Computed values

KScSn2O6 (Amm2) / SevenNet-l3i5 (machine-learned potential) / compression modulus: 119 GPa
ordered Si0.5Ge0.5 (Cm) / PET-OMat-S (machine-learned potential) / compression modulus: 72 GPa